Relaxed structures from a DFT study of In on Hf's site near the interface of amorphous HfO2 on amorphous In3GaZn2O8

They can include metastable forms and reference structures, such as a clean host or a free molecule. Learned potentials proposed many of the starting structures, and made any amorphous part.

A periodic cell (Ga10Hf39In31O160Zn20, charge +1), relaxed in HSE06:
260
Lattice="11 0 0 0 11 0 0 0 26.6804" pbc="T T T"
In 1.72 9.301 0.277
O 4.243 5.753 0.386
O 5.098 10.959 0.541
Ga 0.875 4.049 0.773
O 3.475 8.303 0.771
O 10.517 5.365 0.871
In 9.594 1.851 0.96
Zn 5.032 1.852 1.104
O 0.484 7.752 1.085
O 7.024 5.337 1.386
Zn 6.907 7.421 1.415
O 8.886 7.338 1.457
O 7.401 9.613 1.474
In 9.577 9.406 1.779
O 0.683 10.187 1.922
O 0.608 2.614 1.988
O 1.937 5.05 2.006
In 4.823 9.531 2.043
In 1.846 0.943 2.068
In 3.649 6.502 2.19
Zn 7.2 0.393 2.277
In 8.894 5.263 2.312
Zn 5.949 4.137 2.409
Ga 0.734 6.442 2.408
O 9.219 0.406 2.475
O 3.559 2.126 2.455
O 6.438 2.28 2.481
O 9.149 3.205 2.754
O 5.375 7.622 2.761
O 3.089 10.401 2.984
Zn 3.038 3.791 3.304
O 2.094 7.346 3.303
O 4.625 5.013 3.461
O 10.463 5.98 3.627
O 5.769 10.719 3.573
In 1.495 9.233 3.731
Zn 4.214 0.854 3.887
O 10.216 9.084 3.869
Zn 7.741 2.429 3.959
In 0.001 3.341 4.004
O 7.888 5.626 4.221
O 0.674 1.23 4.29
In 9.92 0.106 4.526
In 5.767 6.575 4.675
In 9.212 7.377 4.684
O 1.848 3.974 4.776
O 7.995 0.679 4.946
O 7.259 8.103 4.863
In 6.621 9.938 5.349
O 3.457 1.318 5.537
O 9.8 3.661 5.63
O 7.058 3.095 5.675
O 3.82 6.907 5.676
Ga 8.089 4.648 5.84
O 1.822 9.286 5.77
In 2.596 5.254 6.229
In 1.514 1.091 6.266
O 4.723 9.707 6.337
O 6.326 5.513 6.355
O 10.629 0.019 6.53
Ga 3.337 8.462 6.536
O 9.882 7.912 6.554
Ga 4.247 0.401 6.945
Zn 5.506 3.595 6.886
In 7.618 1.434 6.954
Zn 0.29 9.157 6.997
O 7.437 10.368 7.216
O 5.561 1.574 7.407
O 8.822 5.297 7.434
O 3.836 4.269 7.503
O 1.01 5.498 7.482
In 10.569 3.956 7.664
O 2.719 0.271 7.93
O 0.837 2.231 7.922
Ga 9.145 7.024 7.945
O 9.073 2.309 8.073
Zn 6.359 6.051 8.174
O 2.808 8.101 8.269
In 10.287 0.574 8.577
O 7.537 7.544 8.742
O 6.33 4.085 8.816
O 0.459 9.759 8.876
Zn 1.458 6.708 8.977
In 7.03 9.652 9.094
O 10.408 7.011 9.29
Zn 5.427 1.337 9.427
Zn 2.121 1.927 9.366
In 2.589 9.785 9.542
In 4.297 4.466 9.55
O 5.026 10.401 9.569
O 7.292 1.274 9.739
O 9.026 10.044 9.749
In 8.015 3.364 9.759
O 10.028 4.236 9.792
O 5.259 6.419 9.82
O 3.975 2.457 9.89
O 2.646 5.656 10.255
Ga 10.487 8.795 10.27
O 10.418 1.192 10.532
O 1.305 8.031 10.733
O 2.299 0.449 10.759
Ga 9.794 5.903 10.784
In 6.994 7.048 10.986
In 3.761 7.195 11.099
O 1.641 2.972 11.188
O 8.005 5.27 11.169
O 6.635 9.064 11.163
In 8.513 0.589 11.258
O 9.164 7.663 11.324
O 3.565 9.153 11.524
Ga 5.155 10.135 11.524
In 10.606 3.029 11.573
O 8.516 2.713 11.786
Zn 0.741 0.384 11.867
In 3.546 1.925 11.926
O 4.025 4.07 12.114
In 2.018 4.792 12.114
O 10.785 9.689 12.112
O 5.413 0.89 12.217
O 10.854 5.229 12.187
O 5.374 6.753 12.524
In 1.286 8.308 12.804
Zn 8.066 4.227 12.917
O 8.043 10.705 13.032
In 9.1 8.797 13.082
O 10.824 1.54 13.176
O 2.577 6.601 13.2
Ga 4.967 5.103 13.258
O 2.618 1.038 13.587
O 5.19 9.868 13.658
O 6.393 4.111 13.779
O 10.669 7.476 13.891
Zn 5.854 8.059 13.943
O 1.231 3.952 13.96
O 7.706 7.716 14.055
Hf 6.354 0.426 14.188
Zn 3.367 10.378 14.321
Hf 10.948 5.564 14.396
O 9.148 4.655 14.476
Zn 9.767 0.814 14.708
Hf 1.189 2.058 14.702
O 2.204 8.792 14.669
O 4.333 5.313 15.008
O 5.218 1.957 15.08
Hf 3.121 6.992 15.324
O 0.476 0.028 15.422
O 8.066 0.483 15.399
Zn 8.293 6.703 15.527
O 4.87 7.99 15.636
O 10.434 2.539 15.681
Hf 5.838 3.903 15.742
O 1.475 5.912 15.84
O 5.834 10.788 16.155
O 2.454 2.437 16.258
O 10 5.954 16.327
O 3.111 10.763 16.281
O 7.489 2.828 16.426
O 7.006 5.425 16.401
Hf 9.239 3.912 16.543
Hf 1.368 9.775 16.65
Hf 4.341 1.253 16.824
O 7.625 7.978 16.982
Hf 5.798 8.962 17.143
Hf 7.787 0.955 17.324
O 4.727 3.402 17.338
O 2.496 7.842 17.27
O 10.805 8.336 17.321
Hf 0.665 6.475 17.641
O 0.077 4.106 17.719
O 9.484 10.737 17.681
Hf 1.962 3.329 17.947
Hf 9.034 8.854 18.249
O 5.94 1.268 18.313
O 9.247 2.113 18.295
Hf 6.988 6.055 18.327
O 8.561 4.665 18.403
O 5.29 7.405 18.38
O 4.48 9.894 18.511
O 7.215 10.039 18.458
O 1.291 10.658 18.483
O 3.375 1.931 18.682
O 2.175 5.212 18.69
O 0.91 2.083 19.142
Hf 10.486 0.596 19.253
Hf 3.592 8.147 19.342
Hf 5.265 3 19.404
O 5.914 4.866 19.363
O 8.251 7.279 19.41
Hf 9.998 3.714 19.548
O 10.67 5.95 19.48
O 1.497 7.743 19.72
Hf 2.519 0.66 20.045
O 10.012 9.382 19.983
Hf 5.895 10.662 19.991
O 6.927 2.538 20.422
Hf 1.522 5.806 20.617
O 3.608 6.559 20.619
O 4.569 1.028 20.705
O 2.742 9.707 20.739
O 9.849 1.981 20.76
O 5.1 9.015 20.899
O 0.641 0.176 20.993
O 0.582 3.982 20.966
Hf 9.316 6.577 20.951
O 4.341 3.637 21.141
O 8.903 4.685 21.154
Hf 0.72 9.09 21.189
O 7.393 10.68 21.273
O 2.352 1.881 21.689
O 0.099 6.997 21.869
Hf 7.421 3.49 22.002
Hf 0.404 2.146 22.09
Hf 4.362 5.42 22.147
O 8.069 7.635 22.135
O 6.414 5.265 22.351
O 2.261 5.635 22.506
Hf 3.92 9.126 22.575
Hf 8.228 9.611 22.622
Hf 4.176 2.101 22.657
O 1.984 8.543 22.81
O 10.238 9.411 22.778
O 4.238 10.998 23.116
O 4.851 7.333 23.194
O 6.195 2.376 23.256
O 8.81 2.712 23.3
O 4.029 4.025 23.607
O 0.649 0.635 23.726
Hf 6.859 6.844 23.693
O 0.586 3.175 23.808
Hf 1.347 6.854 23.805
O 8.521 5.63 24.044
O 7.093 8.868 24.127
O 8.64 10.979 24.212
O 3.262 1.783 24.562
Hf 7.554 1.754 24.727
In 9.866 4.066 24.666
Hf 10.514 10.245 24.68
O 10.925 5.942 24.91
O 3.762 9.163 24.854
O 6.133 0.283 24.969
O 2.824 6.297 25.001
O 5.691 5.79 25.066
O 8.371 6.5 25.202
Hf 4.157 0.082 25.277
Hf 1.251 1.822 25.294
O 0.611 8.504 25.254
Hf 3.862 4.334 25.583
O 8.116 3.407 25.76
Hf 4.409 7.385 25.753
Hf 7.276 9.921 26.063
O 10.908 0.481 26.211
O 9.268 9.13 26.158
O 10.725 2.997 26.275
O 2.213 3.487 26.301
Zn 6.747 4.622 26.278
O 5.258 3.167 26.4
Hf 10.14 7.15 26.36
O 6.116 8.227 26.451
O 2.442 0.304 26.554
O 7.983 0.871 26.649

A periodic cell (Ga10Hf39In31O160Zn20, charge +1), relaxed in HSE06:
260
Lattice="11 0 0 0 11 0 0 0 26.6804" pbc="T T T"
O 4.335 5.714 0.305
In 1.723 9.233 0.304
O 4.45 0.097 0.615
Ga 0.928 4.104 0.747
O 3.481 8.256 0.694
In 9.625 2.062 0.934
O 10.632 5.466 1.033
Zn 4.885 1.891 1.152
O 0.328 7.885 1.18
O 7.48 10.021 1.189
Zn 6.816 7.245 1.441
O 7.001 5.235 1.458
O 8.763 7.419 1.582
In 9.604 9.501 1.71
O 0.732 10.309 1.883
O 0.541 2.72 1.982
O 2.003 5.085 1.99
In 4.703 9.554 1.992
In 3.669 6.514 2.074
Zn 7.205 0.438 2.439
O 9.238 0.539 2.413
In 1.718 1.053 2.44
In 8.878 5.354 2.353
Ga 0.729 6.463 2.399
Zn 5.902 4.099 2.491
O 3.477 2.186 2.571
O 6.341 2.241 2.557
O 5.351 7.667 2.741
O 9.109 3.304 2.795
O 3.047 10.426 3.108
O 2.115 7.38 3.225
Zn 3.02 3.892 3.363
O 4.614 5.078 3.476
O 5.741 10.661 3.539
O 10.499 5.995 3.694
In 1.458 9.214 3.732
O 10.197 9.174 3.836
Zn 4.248 0.867 3.913
Zn 7.733 2.522 3.98
In 10.947 3.555 4.027
O 0.629 1.357 4.313
O 7.891 5.686 4.261
In 9.891 0.185 4.51
In 5.725 6.62 4.68
In 9.189 7.447 4.659
O 1.813 4.049 4.818
O 7.227 8.141 4.847
O 7.947 0.71 4.898
In 6.582 9.954 5.366
O 3.435 1.356 5.542
O 7.034 3.138 5.692
O 9.754 3.699 5.669
O 3.796 6.947 5.682
O 1.778 9.276 5.77
Ga 8.055 4.707 5.878
In 1.497 1.156 6.289
In 2.582 5.312 6.278
O 4.692 9.747 6.339
O 6.293 5.556 6.364
O 10.617 0.071 6.504
O 9.843 7.957 6.541
Ga 3.307 8.5 6.539
Zn 5.481 3.625 6.906
Ga 4.218 0.437 6.958
In 7.594 1.466 6.955
Zn 0.259 9.192 6.994
O 7.43 10.402 7.205
O 5.542 1.599 7.409
O 3.816 4.296 7.528
O 8.789 5.333 7.473
O 0.983 5.543 7.508
In 10.55 3.996 7.688
O 2.686 0.292 7.926
O 0.822 2.273 7.937
Ga 9.124 7.068 7.946
O 9.057 2.329 8.068
Zn 6.343 6.078 8.19
O 2.804 8.122 8.269
In 10.27 0.596 8.574
O 7.513 7.585 8.736
O 6.321 4.1 8.816
O 0.442 9.786 8.863
Zn 1.453 6.742 9.008
In 7.013 9.684 9.095
O 10.384 7.043 9.29
Zn 5.416 1.344 9.44
Zn 2.102 1.949 9.386
In 2.581 9.79 9.546
In 4.296 4.478 9.579
O 5.001 10.41 9.566
O 7.284 1.272 9.72
O 9.016 10.06 9.738
In 8.008 3.381 9.757
O 10.024 4.25 9.798
O 5.262 6.428 9.844
O 3.968 2.465 9.892
O 2.648 5.676 10.264
Ga 10.477 8.818 10.269
O 10.415 1.211 10.523
O 1.298 8.058 10.713
O 2.303 0.456 10.751
Ga 9.791 5.92 10.783
In 7 7.069 10.995
In 3.778 7.19 11.148
O 1.641 2.975 11.193
O 8.002 5.282 11.164
O 6.62 9.079 11.155
In 8.51 0.602 11.25
O 9.152 7.678 11.333
O 3.553 9.155 11.544
Ga 5.144 10.139 11.536
In 10.602 3.041 11.586
O 8.507 2.719 11.766
Zn 0.746 0.395 11.857
In 3.557 1.925 11.932
O 4.042 4.078 12.1
In 2.027 4.793 12.115
O 10.793 9.7 12.098
O 5.418 0.887 12.214
O 10.87 5.247 12.169
O 5.407 6.75 12.551
In 1.317 8.332 12.793
Zn 8.049 4.227 12.902
O 8.051 10.706 13.013
In 9.12 8.811 13.094
O 10.827 1.535 13.16
O 2.605 6.608 13.173
Ga 4.981 5.094 13.27
O 2.618 1.018 13.57
O 5.199 9.861 13.666
O 6.392 4.079 13.784
O 10.697 7.502 13.869
O 1.235 3.949 13.959
Zn 5.877 8.059 13.974
O 7.733 7.747 14.094
Hf 6.376 0.403 14.208
Zn 3.378 10.378 14.334
O 9.194 4.619 14.413
Hf 10.975 5.591 14.374
Zn 9.796 0.748 14.691
Hf 1.197 2.046 14.691
O 2.236 8.77 14.672
O 4.335 5.294 15.01
O 5.226 1.911 15.082
Hf 3.159 6.991 15.339
O 8.1 0.4 15.389
O 0.509 10.973 15.387
Zn 8.3 6.71 15.553
O 10.437 2.447 15.66
O 4.912 7.976 15.669
Hf 5.846 3.87 15.758
O 1.494 5.943 15.816
O 2.471 2.383 16.237
O 5.882 10.752 16.182
O 10.016 5.941 16.265
O 3.135 10.716 16.294
O 7.508 2.772 16.371
Hf 9.252 3.871 16.43
O 7.005 5.407 16.372
Hf 1.376 9.738 16.645
Hf 4.377 1.196 16.841
O 7.666 7.917 17.058
Hf 5.846 8.922 17.2
Hf 7.825 0.887 17.314
O 4.705 3.36 17.333
O 2.552 7.824 17.295
O 10.832 8.275 17.364
O 0.153 4.089 17.598
Hf 0.65 6.391 17.64
O 9.521 10.654 17.672
Hf 2.032 3.288 17.928
O 8.642 4.609 18.233
O 5.992 1.247 18.321
O 9.261 2.032 18.28
Hf 7.095 5.997 18.335
Hf 9.078 8.778 18.336
O 5.329 7.366 18.405
O 4.532 9.871 18.548
O 7.266 9.999 18.513
O 1.326 10.631 18.468
O 3.4 1.855 18.668
O 2.195 5.18 18.681
O 0.917 2.091 19.125
Hf 10.514 0.528 19.246
O 5.986 4.79 19.318
Hf 3.585 8.11 19.278
Hf 5.283 2.96 19.426
Hf 10.077 3.635 19.429
O 10.693 5.855 19.5
O 8.384 7.142 19.465
O 1.481 7.708 19.717
Hf 2.574 0.585 20.039
O 10.029 9.45 20.027
Hf 5.98 10.673 20.048
O 6.838 2.438 20.553
Hf 1.531 5.769 20.605
O 3.617 6.566 20.598
O 4.574 0.979 20.715
O 9.877 1.908 20.746
O 2.806 9.631 20.711
O 8.782 4.457 20.757
O 0.715 0.126 20.976
O 0.557 3.969 20.98
O 5.233 9.037 20.964
O 4.247 3.616 21.082
Hf 9.333 6.324 21.122
Hf 0.763 9.044 21.187
O 7.463 10.71 21.367
O 2.386 1.816 21.684
O 0.134 6.972 21.884
Hf 0.441 2.108 22.032
Hf 7.537 3.49 22.014
O 8.057 7.632 21.982
Hf 4.343 5.397 22.104
O 6.359 5.138 22.241
O 2.273 5.62 22.498
Hf 4.19 2.091 22.634
Hf 4.03 9.076 22.576
Hf 8.297 9.51 22.595
O 2.049 8.563 22.814
O 10.29 9.392 22.848
O 8.731 5.387 23.068
O 4.333 10.986 23.14
O 4.909 7.214 23.204
O 6.215 2.312 23.303
O 8.811 2.676 23.445
O 4.076 4.001 23.581
Hf 7.081 6.578 23.559
O 0.507 0.712 23.66
O 0.639 3.221 23.726
Hf 1.407 6.886 23.801
O 7.129 8.638 24.06
O 8.591 10.818 24.334
In 9.925 4.252 24.434
Hf 7.53 1.591 24.628
O 3.267 1.818 24.556
Hf 10.642 10.239 24.727
O 3.977 9.08 24.77
O 10.986 6.007 24.89
O 5.884 5.668 25.022
O 2.872 6.235 24.993
Hf 4.046 0.042 25.246
Hf 1.155 1.9 25.225
O 6.206 0.172 25.338
O 8.305 6.747 25.325
O 0.642 8.454 25.261
Hf 3.876 4.255 25.554
Hf 4.553 7.261 25.563
O 2.046 10.947 25.836
O 8.622 5.457 25.883
Hf 7.336 9.586 25.897
O 10.606 0.722 26.166
O 10.72 3.261 26.179
O 9.378 9.121 26.188
O 7.989 2.565 26.28
O 2.259 3.398 26.347
O 5.26 3.145 26.438
Zn 6.847 4.383 26.369
Hf 10.1 7.08 26.378
O 6.082 8.182 26.577

A periodic cell (Ga10Hf39In31O160Zn20, charge -1), relaxed in HSE06:
260
Lattice="11 0 0 0 11 0 0 0 26.6804" pbc="T T T"
O 5.206 3.363 0.054
O 4.323 5.872 0.347
In 1.7 9.276 0.276
O 5.065 10.993 0.521
Ga 0.818 4.087 0.738
O 3.462 8.331 0.736
In 9.64 1.839 0.941
O 10.482 5.408 0.927
Zn 5 1.798 1.137
O 0.389 7.812 1.121
O 7.048 5.385 1.404
Zn 6.91 7.451 1.427
O 7.423 9.694 1.47
O 8.859 7.388 1.643
In 9.604 9.418 1.795
O 0.592 2.622 1.94
O 0.685 10.232 1.918
In 1.868 0.96 1.965
Zn 5.759 4.114 2.017
O 1.924 5.086 1.955
In 4.832 9.532 1.984
In 3.631 6.566 2.134
Zn 7.208 0.441 2.287
In 8.868 5.271 2.372
Ga 0.7 6.466 2.384
O 9.235 0.431 2.474
O 3.527 2.141 2.474
O 6.422 2.279 2.477
O 9.151 3.22 2.794
O 5.368 7.649 2.772
O 3.092 10.415 2.951
Zn 3.027 3.847 3.261
O 4.63 5.025 3.34
O 2.075 7.367 3.28
O 5.749 10.716 3.56
O 10.49 5.965 3.666
In 1.5 9.261 3.705
Zn 4.19 0.848 3.874
Zn 7.668 2.49 3.94
O 10.241 9.129 3.906
In 10.991 3.384 4.001
O 0.641 1.299 4.323
O 7.906 5.639 4.273
In 9.908 0.156 4.514
In 5.779 6.524 4.613
In 9.217 7.405 4.651
O 1.852 3.998 4.755
O 7.97 0.69 4.932
O 7.255 8.091 4.872
In 6.607 9.929 5.317
O 3.447 1.313 5.536
O 7.064 3.101 5.7
O 9.812 3.692 5.664
O 3.818 6.888 5.655
O 1.827 9.29 5.755
Ga 8.096 4.653 5.868
In 2.59 5.255 6.221
In 1.503 1.105 6.26
O 4.718 9.699 6.334
O 6.3 5.508 6.351
O 10.619 0.017 6.531
O 9.884 7.892 6.549
Ga 3.336 8.447 6.504
Ga 4.238 0.391 6.931
In 7.613 1.418 6.936
Zn 5.5 3.592 6.877
Zn 0.284 9.155 6.966
O 7.421 10.354 7.202
O 5.554 1.562 7.405
O 3.823 4.25 7.498
O 8.79 5.284 7.487
O 1.015 5.489 7.496
In 10.568 3.953 7.676
O 2.714 0.27 7.929
O 0.833 2.226 7.931
Ga 9.138 7.021 7.942
O 9.06 2.289 8.074
Zn 6.355 6.045 8.166
O 2.814 8.087 8.243
In 10.285 0.558 8.571
O 7.528 7.542 8.742
O 6.324 4.07 8.818
O 0.46 9.741 8.861
Zn 1.47 6.705 8.978
In 7.021 9.649 9.085
O 10.399 6.997 9.292
Zn 5.419 1.313 9.417
Zn 2.126 1.901 9.36
In 4.296 4.451 9.541
In 2.601 9.759 9.525
O 5.01 10.38 9.576
O 7.283 1.239 9.742
In 8.013 3.34 9.749
O 9.025 10.023 9.739
O 10.028 4.21 9.798
O 5.261 6.405 9.83
O 3.977 2.44 9.891
O 2.654 5.635 10.251
Ga 10.49 8.78 10.257
O 10.415 1.177 10.524
O 2.308 0.42 10.745
O 1.317 8.017 10.706
Ga 9.792 5.881 10.78
In 6.998 7.035 10.982
In 3.771 7.157 11.139
O 1.642 2.941 11.188
O 8.001 5.249 11.168
O 6.635 9.052 11.156
In 8.515 0.563 11.259
O 9.155 7.641 11.327
O 3.567 9.124 11.534
Ga 5.156 10.112 11.54
In 10.603 3.007 11.587
O 8.508 2.688 11.773
Zn 0.751 0.363 11.851
In 3.555 1.901 11.924
O 4.038 4.048 12.115
In 2.025 4.761 12.108
O 10.793 9.665 12.082
O 5.416 0.866 12.224
O 10.868 5.212 12.168
O 5.405 6.731 12.547
In 1.316 8.301 12.78
Zn 8.041 4.193 12.912
O 8.056 10.677 13.031
In 9.116 8.776 13.084
O 10.827 1.497 13.161
O 2.596 6.576 13.157
Ga 4.968 5.08 13.277
O 2.619 0.994 13.564
O 5.205 9.843 13.67
O 6.387 4.084 13.807
O 10.696 7.471 13.855
O 1.232 3.917 13.953
Zn 5.871 8.035 13.983
O 7.73 7.726 14.104
Hf 6.358 0.407 14.219
Zn 3.377 10.357 14.335
O 9.197 4.577 14.42
Hf 10.97 5.562 14.378
O 2.239 8.757 14.635
Zn 9.795 0.723 14.711
Hf 1.197 2.017 14.692
O 4.314 5.296 15.01
O 5.213 1.919 15.103
Hf 3.129 6.995 15.346
O 8.075 0.46 15.39
O 0.498 10.941 15.394
Zn 8.29 6.712 15.585
O 10.454 2.434 15.662
O 4.893 7.971 15.675
Hf 5.822 3.896 15.786
O 1.484 5.907 15.817
O 2.467 2.368 16.234
O 5.866 10.76 16.184
O 10.008 5.942 16.252
O 3.125 10.712 16.286
O 7.484 2.811 16.39
Hf 9.265 3.854 16.45
O 6.945 5.454 16.392
Hf 1.378 9.732 16.69
Hf 4.347 1.205 16.859
O 7.645 7.937 17.07
O 2.477 7.83 17.245
Hf 5.813 8.931 17.207
Hf 7.792 0.924 17.322
O 4.654 3.39 17.343
O 10.795 8.289 17.386
O 0.155 4.12 17.598
Hf 0.651 6.414 17.654
O 9.47 10.694 17.672
Hf 2.039 3.323 17.914
O 9.262 2.1 18.216
O 8.642 4.666 18.217
O 5.957 1.278 18.332
Hf 7.093 6.027 18.359
O 5.312 7.398 18.439
Hf 9.045 8.814 18.356
O 4.499 9.902 18.523
O 7.222 10.025 18.518
O 1.299 10.673 18.472
O 3.378 1.886 18.684
O 2.193 5.195 18.711
O 0.923 2.137 19.112
Hf 10.501 0.582 19.223
O 5.967 4.821 19.311
Hf 10.067 3.694 19.444
Hf 3.637 8.153 19.422
Hf 5.25 3.005 19.471
O 10.699 5.888 19.511
O 8.357 7.196 19.506
O 1.524 7.735 19.752
O 10.026 9.504 19.997
Hf 5.898 10.702 20.03
Hf 2.51 0.692 20.104
O 6.837 2.489 20.526
Hf 1.535 5.79 20.648
O 4.533 1.047 20.732
O 9.856 1.952 20.668
O 8.73 4.516 20.733
O 3.632 6.569 20.679
O 2.728 9.729 20.749
O 5.074 9.034 20.904
O 0.646 0.194 20.998
O 0.505 3.995 21.027
O 4.292 3.701 21.169
Hf 9.3 6.356 21.179
Hf 0.715 9.086 21.196
O 7.333 10.663 21.364
O 2.315 1.92 21.729
O 0.117 6.994 21.879
Hf 7.507 3.525 22.029
Hf 0.323 2.142 22.097
O 8.035 7.651 22.084
Hf 4.379 5.494 22.269
O 6.387 5.238 22.38
O 2.246 5.644 22.552
Hf 3.906 9.148 22.605
Hf 4.17 2.162 22.677
Hf 8.224 9.559 22.657
O 1.971 8.567 22.817
O 10.241 9.408 22.792
O 4.218 0.04 23.122
O 8.8 5.416 23.08
O 8.906 2.536 23.188
O 6.197 2.384 23.264
O 4.813 7.392 23.271
O 0.643 0.657 23.728
O 4.049 4.05 23.681
O 0.561 3.214 23.797
Hf 7.229 6.642 23.776
Hf 1.345 6.886 23.843
O 7.242 8.715 24.227
O 8.639 10.91 24.251
In 9.802 4.203 24.516
Hf 7.59 1.727 24.644
O 3.268 1.829 24.597
Hf 10.536 10.259 24.692
O 3.731 9.21 24.838
O 6.145 0.251 24.95
O 10.904 5.999 24.92
O 5.722 5.819 25.001
O 2.817 6.32 25.051
O 0.618 8.545 25.244
Hf 4.145 0.112 25.269
Hf 1.212 1.909 25.263
O 8 3.523 25.443
O 8.3 6.447 25.53
Hf 4.491 7.433 25.613
Hf 3.873 4.402 25.655
Hf 7.31 9.931 26.066
O 10.887 0.565 26.199
O 10.637 3.102 26.222
Zn 6.963 4.89 26.232
O 9.306 9.176 26.226
O 2.186 3.542 26.289
Hf 9.997 7.128 26.371
O 2.415 0.314 26.541
O 6.047 8.342 26.546
O 7.985 0.969 26.609
